Computed values

crystal	symmetry	case	theory	work function [eV]	experiment
Lu5Ga3	P63/mcm	(0001) surface	r2SCAN meta-GGA	3.1	-
TcCoAl(110) surface	I4mm	-	r2SCAN meta-GGA	4.7	-
BaPdO3(110) surface	Pm-3m	-	r2SCAN meta-GGA	5.7	-
YFe2Si2(001) surface	I4/mmm	-	r2SCAN meta-GGA	2.5	-
bcc V(110) surface	-	-	r2SCAN meta-GGA	4.9	V (Im-3m): work function 4.3 eV (bulk)
LiCu4(231) surface	I4/m	-	r2SCAN meta-GGA	3.9	-
Fe3Ni12Zn(114) surface	P4/mmm	-	r2SCAN meta-GGA	5.0	-
FeSbTe	P21/c	(010) surface	r2SCAN meta-GGA	4.6	-